Relaxed structures from a DFT study of these cases:
- bis(ethylcyclopentadienyl)ruthenium adsorbed on a full inhibitor layer of ethanethiol (bound by EtSH → C2H5S* + ½ H2; 5.0 per nm²) on bare TiN(100)
- the reaction [C2H5S]* + Ru(EtCp)2 → EtCp* + [C2H5S]Ru(EtCp) (Ru(EtCp)2 = bis(ethylcyclopentadienyl)ruthenium) at a full inhibitor layer of ethanethiol (bound by EtSH → C2H5S* + ½ H2; 5.0 per nm²) on bare TiN(100)
- bis(ethylcyclopentadienyl)ruthenium adsorbed on a full inhibitor layer of ethanethiol (bound by EtSH → C2H5S* + ½ H2; 5.0 per nm²), less one molecule per cell, on bare TiN(100)
- the reaction [C2H5S]* + Ru(EtCp)2 → EtCp* + [C2H5S]Ru(EtCp) (Ru(EtCp)2 = bis(ethylcyclopentadienyl)ruthenium) at a full inhibitor layer of ethanethiol (bound by EtSH → C2H5S* + ½ H2; 5.0 per nm²), less one molecule per cell, on bare TiN(100)

They can include metastable forms and reference structures, such as a clean host or a free molecule. Learned potentials proposed many of the starting structures, and made any amorphous part.

A slab (C30H58N80RuS8Ti80), relaxed in r2SCAN+rVV10 with the first 80 atoms held:
257
Lattice="13.3585 0 0 0 13.3585 0 0 0 30" pbc="T T F"
N 0 0 6
N 6.679 0 6
Ti 4.676 0.668 6
Ti 11.355 0.668 6
N 2.672 1.336 6
N 9.351 1.336 6
Ti 0.668 2.004 6
Ti 7.347 2.004 6
N 5.343 2.672 6
N 12.023 2.672 6
Ti 3.34 3.34 6
Ti 10.019 3.34 6
N 1.336 4.008 6
N 8.015 4.008 6
Ti 6.011 4.676 6
Ti 12.691 4.676 6
N 4.008 5.343 6
N 10.687 5.343 6
Ti 2.004 6.011 6
Ti 8.683 6.011 6
N 0 6.679 6
N 6.679 6.679 6
Ti 4.676 7.347 6
Ti 11.355 7.347 6
N 2.672 8.015 6
N 9.351 8.015 6
Ti 0.668 8.683 6
Ti 7.347 8.683 6
N 5.343 9.351 6
N 12.023 9.351 6
Ti 3.34 10.019 6
Ti 10.019 10.019 6
N 1.336 10.687 6
N 8.015 10.687 6
Ti 6.011 11.355 6
Ti 12.691 11.355 6
N 4.008 12.023 6
N 10.687 12.023 6
Ti 2.004 12.691 6
Ti 8.683 12.691 6
Ti 0 0 8.112
Ti 6.679 0 8.112
N 4.676 0.668 8.112
N 11.355 0.668 8.112
Ti 2.672 1.336 8.112
Ti 9.351 1.336 8.112
N 0.668 2.004 8.112
N 7.347 2.004 8.112
Ti 5.343 2.672 8.112
Ti 12.023 2.672 8.112
N 3.34 3.34 8.112
N 10.019 3.34 8.112
Ti 1.336 4.008 8.112
Ti 8.015 4.008 8.112
N 6.011 4.676 8.112
N 12.691 4.676 8.112
Ti 4.008 5.343 8.112
Ti 10.687 5.343 8.112
N 2.004 6.011 8.112
N 8.683 6.011 8.112
Ti 0 6.679 8.112
Ti 6.679 6.679 8.112
N 4.676 7.347 8.112
N 11.355 7.347 8.112
Ti 2.672 8.015 8.112
Ti 9.351 8.015 8.112
N 0.668 8.683 8.112
N 7.347 8.683 8.112
Ti 5.343 9.351 8.112
Ti 12.023 9.351 8.112
N 3.34 10.019 8.112
N 10.019 10.019 8.112
Ti 1.336 10.687 8.112
Ti 8.015 10.687 8.112
N 6.011 11.355 8.112
N 12.691 11.355 8.112
Ti 4.008 12.023 8.112
Ti 10.687 12.023 8.112
N 2.004 12.691 8.112
N 8.683 12.691 8.112
N 0.001 0.005 10.229
Ti 11.319 0.641 10.217
Ti 4.687 0.67 10.238
N 2.672 1.335 10.232
Ti 0.67 2.044 10.201
Ti 3.336 3.347 10.216
Ti 10.033 3.349 10.241
N 1.328 4.009 10.249
Ti 6.017 4.682 10.221
Ti 12.69 4.707 10.231
Ti 1.998 5.983 10.244
Ti 8.7 6.005 10.224
Ti 4.653 7.331 10.238
N 9.362 8.023 10.236
Ti 0.664 8.703 10.237
Ti 7.332 8.668 10.197
Ti 3.353 9.994 10.229
Ti 10.047 10.058 10.211
N 8.006 10.692 10.234
Ti 5.974 11.356 10.249
Ti 12.668 11.351 10.228
Ti 2.03 12.667 10.196
Ti 8.702 12.702 10.231
N 9.349 1.341 10.262
Ti 7.35 1.992 10.262
N 5.348 2.672 10.27
N 12.021 2.674 10.25
N 8.022 4.003 10.251
N 4.011 5.332 10.272
N 10.693 5.349 10.261
N 0.012 6.694 10.286
N 6.679 6.681 10.26
Ti 11.372 7.338 10.257
N 2.659 8.002 10.269
N 5.343 9.335 10.266
N 12.023 9.354 10.261
N 1.34 10.688 10.273
N 4.006 12.015 10.265
N 10.687 12.029 10.273
N 6.682 13.352 10.258
Ti 13.349 0.004 12.193
Ti 2.671 1.332 12.223
Ti 9.366 7.997 12.217
N 7.41 8.71 12.218
Ti 8 10.688 12.207
N 1.975 12.74 12.234
Ti 6.637 0.009 12.298
N 11.413 0.67 12.275
N 0.661 1.977 12.275
Ti 12.029 2.697 12.251
N 3.288 3.307 12.261
Ti 8.036 4.019 12.255
N 6.083 4.722 12.253
N 12.698 4.697 12.32
N 2.027 5.939 12.293
N 8.673 6.039 12.329
N 4.62 7.296 12.305
N 0.634 8.754 12.279
N 3.361 9.946 12.3
N 9.97 10.033 12.256
N 12.723 11.412 12.314
N 8.663 12.65 12.31
N 4.662 0.674 12.38
Ti 9.368 1.303 12.374
N 7.345 2.01 12.41
Ti 5.348 2.686 12.381
N 10.025 3.321 12.356
Ti 4.024 5.282 12.364
Ti 0.026 6.711 12.358
Ti 6.669 6.712 12.356
N 11.359 7.365 12.408
Ti 2.65 7.998 12.408
Ti 5.352 9.302 12.369
Ti 12.008 9.413 12.372
Ti 1.395 10.709 12.352
N 6.001 11.327 12.398
Ti 3.988 11.999 12.376
Ti 1.307 3.987 12.483
Ti 10.703 5.346 12.501
Ti 10.671 12.03 12.706
S 6.01 7.98 14.547
H 5.784 12.571 14.501
S 9.86 0.26 14.627
H 2.711 1.958 14.601
S 4.718 3.803 14.552
S 1.496 7.767 14.594
H 8.189 9.012 14.559
S 11.187 10.34 14.586
S 2.772 11.727 14.573
H 6.989 0.557 14.65
H 1.09 1.239 14.826
S 0.984 3.644 14.826
S 10.514 4.97 14.837
H 6.762 5.059 14.787
H 12.172 0.9 14.906
H 3.714 9.58 15.067
C 1.767 2.031 15.167
H 11.076 2.248 15.23
H 2.741 5.799 15.215
H 0.141 10.585 15.211
C 6.385 13.17 15.191
C 7.449 8.772 15.336
C 11.238 1.181 15.408
H 6.919 3.404 15.405
C 6.269 4.283 15.385
H 12.423 6.325 15.381
H 10.938 7.268 15.464
C 3.646 10.518 15.622
H 4.891 1.279 15.681
C 11.387 6.307 15.731
C 2.51 6.742 15.715
H 7.111 9.727 15.746
C 12.556 10.897 15.662
H 12.544 11.989 15.68
H 7.1 12.507 15.683
H 4.666 10.887 15.769
H 3.45 7.281 15.864
H 8.423 6.957 15.999
C 5.473 0.503 16.196
H 8.204 1.657 16.447
C 8.087 7.912 16.413
C 2.093 1.852 16.638
H 4.745 13.144 16.586
H 2.464 0.839 16.81
C 6.014 4.786 16.794
H 5.388 5.68 16.773
H 8.952 8.43 16.836
H 1.956 9.879 16.795
C 11.321 0.912 16.902
H 2.858 2.567 16.947
H 0.901 5.897 16.884
C 1.81 6.479 17.036
H 12.489 9.226 17.023
C 2.95 10.299 16.953
H 9.163 11.646 17.022
C 12.413 10.315 17.057
H 11.532 13.219 17.11
C 11.331 6.068 17.228
H 7.38 7.707 17.218
C 6.222 1.106 17.341
H 12.116 1.519 17.343
C 7.549 1.647 17.308
H 1.204 2.01 17.251
H 6.963 5.037 17.276
H 10.381 1.159 17.397
H 5.523 4.021 17.397
H 11.812 5.121 17.484
H 1.548 7.412 17.54
H 11.45 10.574 17.502
H 6.628 10.815 17.54
H 2.848 11.235 17.509
H 10.299 6.032 17.582
H 3.521 9.594 17.565
H 2.466 5.904 17.695
H 13.207 10.693 17.707
H 11.85 6.869 17.761
C 8.67 11.651 17.986
C 7.333 11.217 18.255
C 7.878 2.123 18.615
C 5.736 1.258 18.681
Ru 7.485 13.333 18.694
H 8.812 2.579 18.908
H 4.766 0.937 19.035
C 9.225 12.127 19.217
H 10.216 12.535 19.349
C 6.756 1.881 19.466
C 7.05 11.426 19.645
H 4.939 11.208 19.683
H 5.927 8.908 19.883
C 8.231 11.982 20.235
C 5.792 11.026 20.345
H 6.693 2.12 20.517
C 5.813 9.552 20.758
H 5.648 11.66 21.224
H 4.89 9.273 21.268
H 8.341 12.259 21.274
H 6.65 9.349 21.43

A slab (C30H58N80RuS8Ti80), relaxed in r2SCAN+rVV10 with the first 80 atoms held:
257
Lattice="13.3585 0 0 0 13.3585 0 0 0 30" pbc="T T F"
N 0 0 6
N 6.679 0 6
Ti 4.676 0.668 6
Ti 11.355 0.668 6
N 2.672 1.336 6
N 9.351 1.336 6
Ti 0.668 2.004 6
Ti 7.347 2.004 6
N 5.343 2.672 6
N 12.023 2.672 6
Ti 3.34 3.34 6
Ti 10.019 3.34 6
N 1.336 4.008 6
N 8.015 4.008 6
Ti 6.011 4.676 6
Ti 12.691 4.676 6
N 4.008 5.343 6
N 10.687 5.343 6
Ti 2.004 6.011 6
Ti 8.683 6.011 6
N 0 6.679 6
N 6.679 6.679 6
Ti 4.676 7.347 6
Ti 11.355 7.347 6
N 2.672 8.015 6
N 9.351 8.015 6
Ti 0.668 8.683 6
Ti 7.347 8.683 6
N 5.343 9.351 6
N 12.023 9.351 6
Ti 3.34 10.019 6
Ti 10.019 10.019 6
N 1.336 10.687 6
N 8.015 10.687 6
Ti 6.011 11.355 6
Ti 12.691 11.355 6
N 4.008 12.023 6
N 10.687 12.023 6
Ti 2.004 12.691 6
Ti 8.683 12.691 6
Ti 0 0 8.112
Ti 6.679 0 8.112
N 4.676 0.668 8.112
N 11.355 0.668 8.112
Ti 2.672 1.336 8.112
Ti 9.351 1.336 8.112
N 0.668 2.004 8.112
N 7.347 2.004 8.112
Ti 5.343 2.672 8.112
Ti 12.023 2.672 8.112
N 3.34 3.34 8.112
N 10.019 3.34 8.112
Ti 1.336 4.008 8.112
Ti 8.015 4.008 8.112
N 6.011 4.676 8.112
N 12.691 4.676 8.112
Ti 4.008 5.343 8.112
Ti 10.687 5.343 8.112
N 2.004 6.011 8.112
N 8.683 6.011 8.112
Ti 0 6.679 8.112
Ti 6.679 6.679 8.112
N 4.676 7.347 8.112
N 11.355 7.347 8.112
Ti 2.672 8.015 8.112
Ti 9.351 8.015 8.112
N 0.668 8.683 8.112
N 7.347 8.683 8.112
Ti 5.343 9.351 8.112
Ti 12.023 9.351 8.112
N 3.34 10.019 8.112
N 10.019 10.019 8.112
Ti 1.336 10.687 8.112
Ti 8.015 10.687 8.112
N 6.011 11.355 8.112
N 12.691 11.355 8.112
Ti 4.008 12.023 8.112
Ti 10.687 12.023 8.112
N 2.004 12.691 8.112
N 8.683 12.691 8.112
N 0.005 0.006 10.232
Ti 11.325 0.639 10.212
Ti 4.683 0.682 10.229
N 2.672 1.339 10.237
Ti 0.676 2.049 10.205
N 12.021 2.672 10.244
Ti 3.353 3.338 10.225
Ti 10.026 3.347 10.24
N 1.339 4.011 10.248
Ti 6.024 4.683 10.226
Ti 12.692 4.698 10.225
Ti 1.994 5.993 10.228
Ti 8.686 6.007 10.232
Ti 4.668 7.337 10.237
N 9.357 8.02 10.246
Ti 7.343 8.644 10.209
Ti 0.67 8.702 10.243
N 5.343 9.344 10.244
Ti 3.334 9.997 10.211
Ti 10.041 10.05 10.22
N 8.002 10.685 10.242
Ti 12.665 11.35 10.232
Ti 5.974 11.37 10.239
Ti 2.036 12.675 10.206
Ti 8.709 12.696 10.23
N 9.347 1.339 10.262
Ti 7.337 1.993 10.251
N 5.351 2.674 10.261
N 8.02 4 10.252
N 4.01 5.34 10.251
N 10.69 5.346 10.259
N 0.003 6.695 10.269
N 6.678 6.675 10.256
Ti 11.354 7.341 10.261
N 2.664 8.003 10.254
N 12.023 9.352 10.267
N 1.334 10.692 10.272
N 4.006 12.02 10.258
N 10.686 12.025 10.273
N 6.683 13.354 10.256
Ti 13.354 0.003 12.196
Ti 2.676 1.343 12.235
Ti 12.033 2.696 12.243
Ti 5.329 9.334 12.245
Ti 7.992 10.684 12.215
Ti 6.643 -0.001 12.281
N 4.665 0.665 12.349
N 11.412 0.669 12.256
N 0.664 1.991 12.292
N 3.336 3.333 12.314
Ti 8.024 4.003 12.261
N 6.038 4.7 12.286
N 12.707 4.687 12.303
Ti 4.014 5.332 12.261
N 2.014 5.961 12.276
N 8.684 6.015 12.316
Ti 0.009 6.698 12.3
Ti 9.355 7.993 12.251
N 0.644 8.729 12.34
N 7.355 8.704 12.296
N 3.352 9.963 12.26
N 9.964 10.025 12.259
Ti 1.399 10.7 12.337
N 12.724 11.411 12.312
N 8.661 12.648 12.32
N 1.977 12.741 12.265
Ti 9.37 1.3 12.367
N 7.35 1.993 12.376
N 10.017 3.313 12.351
N 4.66 7.337 12.361
N 11.353 7.359 12.393
Ti 2.644 8.006 12.43
Ti 12.019 9.414 12.372
N 5.996 11.339 12.387
Ti 3.982 12.021 12.383
Ti 5.352 2.687 12.476
Ti 1.328 3.995 12.481
Ti 10.696 5.323 12.49
Ti 6.672 6.7 12.479
Ti 10.663 12.035 12.703
H 9.115 7.265 14.491
S 9.936 0.304 14.637
H 2.851 1.97 14.606
S 11.152 10.375 14.571
S 2.957 11.665 14.615
H 5.704 12.903 14.564
H 11.584 2.085 14.697
H 7.353 4.306 14.658
S 1.951 7.73 14.715
H 1.197 1.312 14.795
S 5.252 3.139 14.81
S 1.189 3.717 14.838
S 10.741 4.934 14.827
H 3.247 5.706 14.828
S 6.732 7.032 14.845
H 4.023 9.529 14.787
H 12.873 6.037 14.923
H 8.35 8.812 15.006
H 7.105 0.544 15.057
H 12.286 0.509 15.13
H 7.587 2.587 15.099
C 1.902 2.068 15.161
C 8.388 7.731 15.181
H 13.218 11.436 15.237
C 11.423 1.167 15.275
C 6.983 3.479 15.29
H 11.558 7.155 15.313
C 3.212 6.622 15.436
H 4.181 7.119 15.362
C 4.03 10.426 15.418
H 5.045 10.83 15.433
C 6.432 13.096 15.361
C 11.939 6.145 15.49
H 7.042 12.202 15.515
C 12.36 11.017 15.774
H 13.334 9.135 16.213
H 11.854 11.83 16.302
H 5.119 1.044 16.428
H 9.276 10.973 16.46
C 5.662 0.112 16.624
C 2.196 1.853 16.634
C 8.851 7.425 16.594
C 11.276 1.552 16.736
C 7.085 3.912 16.741
H 9.01 6.353 16.709
C 12.802 9.93 16.739
H 2.566 0.836 16.791
H 9.788 7.95 16.8
H 2.547 9.677 16.788
C 3.566 10.065 16.816
H 4.904 12.711 16.831
H 10.456 2.26 16.864
H 6.545 4.846 16.897
H 1.958 5.706 16.939
C 2.906 6.242 16.872
H 6.744 10.092 16.857
H 8.477 0.978 16.982
H 2.953 2.559 16.979
H 8.135 4.073 17.003
C 12.226 5.907 16.96
H 12.192 2.041 17.077
H 12.652 4.913 17.108
H 1.293 1.994 17.231
H 4.214 9.29 17.233
H 3.696 5.587 17.25
H 12.946 6.647 17.32
H 8.116 7.759 17.325
H 11.943 9.494 17.252
H 11.084 0.678 17.362
H 6.681 3.147 17.405
C 8.836 10.7 17.409
H 2.857 7.126 17.511
H 0.118 10.348 17.491
H 3.595 10.932 17.479
H 11.317 5.99 17.559
C 7.495 10.247 17.621
C 6.527 0.281 17.83
C 7.882 0.744 17.853
H 5.863 7.735 18.319
C 9.49 10.734 18.681
Ru 7.794 12.102 18.684
H 10.508 11.045 18.863
C 7.31 10.003 19.022
C 6.135 0.049 19.19
C 8.323 0.791 19.212
H 5.2 9.96 19.284
C 5.934 7.935 19.392
H 5.168 13.045 19.509
H 9.304 1.09 19.551
C 6.082 9.435 19.661
C 8.552 10.303 19.67
H 6.794 7.381 19.773
H 5.035 7.538 19.867
C 7.241 0.361 20.041
H 6.12 9.622 20.737
H 8.736 10.227 20.732
H 7.258 0.279 21.117

A slab (C21H44N80S7Ti80), relaxed in r2SCAN+rVV10 with the first 80 atoms held:
232
Lattice="13.3585 0 0 0 13.3585 0 0 0 30" pbc="T T F"
N 0 0 6
N 6.679 0 6
Ti 4.676 0.668 6
Ti 11.355 0.668 6
N 2.672 1.336 6
N 9.351 1.336 6
Ti 0.668 2.004 6
Ti 7.347 2.004 6
N 5.343 2.672 6
N 12.023 2.672 6
Ti 3.34 3.34 6
Ti 10.019 3.34 6
N 1.336 4.008 6
N 8.015 4.008 6
Ti 6.011 4.676 6
Ti 12.691 4.676 6
N 4.008 5.343 6
N 10.687 5.343 6
Ti 2.004 6.011 6
Ti 8.683 6.011 6
N 0 6.679 6
N 6.679 6.679 6
Ti 4.676 7.347 6
Ti 11.355 7.347 6
N 2.672 8.015 6
N 9.351 8.015 6
Ti 0.668 8.683 6
Ti 7.347 8.683 6
N 5.343 9.351 6
N 12.023 9.351 6
Ti 3.34 10.019 6
Ti 10.019 10.019 6
N 1.336 10.687 6
N 8.015 10.687 6
Ti 6.011 11.355 6
Ti 12.691 11.355 6
N 4.008 12.023 6
N 10.687 12.023 6
Ti 2.004 12.691 6
Ti 8.683 12.691 6
Ti 0 0 8.112
Ti 6.679 0 8.112
N 4.676 0.668 8.112
N 11.355 0.668 8.112
Ti 2.672 1.336 8.112
Ti 9.351 1.336 8.112
N 0.668 2.004 8.112
N 7.347 2.004 8.112
Ti 5.343 2.672 8.112
Ti 12.023 2.672 8.112
N 3.34 3.34 8.112
N 10.019 3.34 8.112
Ti 1.336 4.008 8.112
Ti 8.015 4.008 8.112
N 6.011 4.676 8.112
N 12.691 4.676 8.112
Ti 4.008 5.343 8.112
Ti 10.687 5.343 8.112
N 2.004 6.011 8.112
N 8.683 6.011 8.112
Ti 0 6.679 8.112
Ti 6.679 6.679 8.112
N 4.676 7.347 8.112
N 11.355 7.347 8.112
Ti 2.672 8.015 8.112
Ti 9.351 8.015 8.112
N 0.668 8.683 8.112
N 7.347 8.683 8.112
Ti 5.343 9.351 8.112
Ti 12.023 9.351 8.112
N 3.34 10.019 8.112
N 10.019 10.019 8.112
Ti 1.336 10.687 8.112
Ti 8.015 10.687 8.112
N 6.011 11.355 8.112
N 12.691 11.355 8.112
Ti 4.008 12.023 8.112
Ti 10.687 12.023 8.112
N 2.004 12.691 8.112
N 8.683 12.691 8.112
N 0.004 0.008 10.23
Ti 11.328 0.636 10.21
Ti 4.688 0.668 10.229
N 2.676 1.337 10.234
Ti 7.348 1.981 10.234
Ti 0.677 2.052 10.202
N 12.023 2.675 10.242
Ti 3.352 3.339 10.223
Ti 10.033 3.356 10.236
N 1.34 4.01 10.25
N 8.022 4.001 10.245
Ti 6.022 4.683 10.235
Ti 12.694 4.705 10.226
N 4.008 5.338 10.245
Ti 1.988 5.988 10.23
Ti 8.686 6.016 10.223
Ti 4.671 7.335 10.233
N 9.356 8.024 10.249
Ti 7.338 8.643 10.222
Ti 0.665 8.706 10.238
N 5.341 9.349 10.247
Ti 3.33 10.003 10.219
Ti 10.035 10.056 10.219
N 7.999 10.684 10.247
Ti 12.668 11.349 10.233
Ti 5.984 11.38 10.247
Ti 2.027 12.672 10.201
Ti 8.697 12.695 10.239
N 9.355 1.339 10.253
N 5.352 2.67 10.264
N 10.692 5.352 10.257
N 0.005 6.698 10.28
N 6.676 6.671 10.256
Ti 11.358 7.338 10.266
N 2.663 8.004 10.258
N 12.017 9.352 10.269
N 1.332 10.692 10.269
N 4.004 12.017 10.276
N 10.686 12.026 10.271
N 6.683 13.357 10.273
Ti 13.353 0.013 12.197
Ti 2.687 1.346 12.228
Ti 12.03 2.711 12.24
Ti 8.033 4.01 12.24
Ti 4.005 5.324 12.242
Ti 5.332 9.333 12.243
N 9.962 10.028 12.25
Ti 7.985 10.696 12.226
N 1.972 12.751 12.227
N 4.653 0.657 12.334
N 11.418 0.68 12.263
Ti 9.394 1.298 12.347
N 0.668 1.994 12.276
N 7.396 2.024 12.273
N 10.023 3.32 12.342
N 12.705 4.694 12.301
N 2.024 5.942 12.27
N 8.685 6.019 12.299
Ti 0.03 6.698 12.335
Ti 9.346 7.995 12.251
N 0.637 8.745 12.313
N 7.344 8.691 12.335
N 3.355 9.954 12.279
N 12.714 11.41 12.324
N 8.664 12.655 12.322
Ti 6.635 0.025 12.374
Ti 5.355 2.655 12.407
N 3.355 3.327 12.351
N 6.016 4.663 12.351
N 4.655 7.337 12.352
N 11.353 7.36 12.406
Ti 2.647 8.016 12.394
Ti 12.01 9.404 12.376
Ti 1.378 10.697 12.374
N 5.991 11.348 12.406
Ti 3.975 12.016 12.392
Ti 1.326 3.973 12.482
Ti 10.704 5.339 12.494
Ti 6.67 6.678 12.487
Ti 10.681 12.019 12.718
S 2.537 11.624 14.52
S 9.917 0.208 14.616
H 7.684 1.085 14.621
S 1.708 7.646 14.621
S 11.058 10.316 14.579
C 6.609 1.089 14.719
H 0.459 1.298 14.708
H 2.21 1.501 14.739
C 5.787 2.284 14.684
H 6.207 3.29 14.732
H 9.074 7.224 14.655
H 11.596 1.939 14.844
S 1.03 3.628 14.844
S 10.653 4.898 14.817
H 2.99 5.621 14.836
S 6.733 6.721 14.86
H 8.099 8.707 14.925
H 12.703 6.111 15.119
C 1.272 1.851 15.187
C 8.249 7.668 15.236
H 3.588 9.556 15.169
H 5.993 11.276 15.184
H 7.539 12.085 15.323
C 5.904 0.068 15.361
C 4.585 1.938 15.36
C 2.924 6.546 15.428
H 3.896 7.044 15.391
C 11.226 1.132 15.488
H 11.307 7.119 15.502
H 13.138 11.161 15.483
H 3.781 2.635 15.558
C 11.736 6.122 15.633
H 12.054 0.451 15.692
C 4.638 0.598 15.736
C 3.348 10.487 15.69
C 6.509 12.095 15.7
C 12.174 10.87 15.91
H 4.278 10.971 15.975
H 3.844 0.055 16.23
H 11.706 11.755 16.348
H 12.805 8.893 16.524
H 9.818 2.37 16.559
C 1.297 1.561 16.675
C 8.597 7.594 16.711
H 1.603 9.673 16.659
H 1.388 0.483 16.838
C 10.673 1.727 16.772
H 1.589 5.678 16.888
C 2.541 6.208 16.858
H 9.496 8.181 16.912
C 2.505 10.22 16.922
H 8.78 6.56 17.004
C 12.33 9.777 16.955
C 11.938 5.787 17.099
H 0.379 1.909 17.15
H 2.137 2.058 17.162
H 12.432 4.819 17.201
C 6.532 11.824 17.204
H 11.434 2.341 17.259
H 3.303 5.564 17.304
H 7.781 7.986 17.32
H 11.359 9.484 17.357
H 6.973 10.849 17.417
H 2.223 11.155 17.412
H 10.356 0.942 17.46
H 2.46 7.113 17.461
H 10.987 5.748 17.633
H 12.568 6.544 17.574
H 3.072 9.619 17.639
H 5.526 11.842 17.629
H 7.118 12.588 17.717
H 12.948 10.129 17.785

A molecule (C9H14RuS), relaxed in r2SCAN+rVV10:
25
C9H14RuS
C -0.335 2.931 -0.702
C -0.113 2.86 -2.199
S 0.619 1.214 -2.503
H 0.636 2.83 -0.156
H -0.767 3.864 -0.336
H -1.04 2.132 -0.373
H -1.05 2.962 -2.75
H 0.569 3.641 -2.542
Ru 0.582 0.716 -0.297
C 0.111 -0.24 1.609
C -0.023 -1.144 0.498
C -1.246 -1.918 0.138
C -1.316 -3.246 0.898
C 1.271 -1.255 -0.128
C 2.166 -0.369 0.558
C 1.445 0.245 1.641
H -0.691 0.054 2.27
H -2.132 -1.316 0.359
H -1.251 -2.102 -0.939
H -1.334 -3.077 1.976
H -0.447 -3.867 0.673
H -2.213 -3.803 0.625
H 1.51 -1.88 -0.975
H 3.204 -0.2 0.316
H 1.847 0.965 2.337
